Calculated properties

- amorphous In-Ga oxide (In:Ga = 2:1), O atom (bonded to 3 In and 1 Ga at 2.04 to 2.35 Å), defect-free, quenched sample 4: DFT (r2SCAN) (remark: such values missed their lab check; a learned potential made the glass) electric quadrupole coupling constant C_Q of the O-17 nucleus -1.73 MHz, asymmetry parameter of the nuclear quadrupole interaction 0.63
- AlN(0001) (0.75 ML OH and 0.25 ML H$_{2}$O filling the Al top sites) + 1.0 HCl adsorbed per nm², 1.00 nm² supercell: rev-vdW-DF2//r2SCAN+rVV10 (remark: a rebuilt layer, which a real surface needn't reach; the polar slab has an unscreened field; the starting surface has a lower form) ΔE$_{vac}$ vs. the unmodified surface (referenced to the potential deep in the slab) 0.76 eV
- H_i in a-In-Ga-Zn-O (In:Ga:Zn = 1:1:2), 162-atom supercell, sample 1: r2SCAN + transition-state theory (remark: a learned potential made the glass; the activation energy is too high, to judge by measurements) log10 of the defect diffusivity in cm²/s, charge +1, 100 °C -16.9
- CH$_{3}$CHC* → CH$_{2}$CHC* + H* on Ir(100): RPBE//rev-vdW-DF2 (remark: not checked against measurements) reaction energy with each species adsorbed separately -0.02 eV